Calculated properties

At the DFT (r2SCAN) level, a Ca interstitial defect in wurtzite InN (P63mc) shows a Ca–host binding energy for a single guest atom of -1.63 eV, a single-Ca insertion potential of -0.81 V, a V(host + one Ca atom) − V(host) of 22.8 Å^3 and a change in total magnetization of the cell upon insertion of one Ca atom of 0.00 μ_B.
At the hybrid DFT (HSE06) level, BeGa2GeN4 (I-42m) shows a calculated direct gap E_g^dir of 3.85 eV and a calculated band gap in the presence of spin-orbit coupling of 3.84 eV.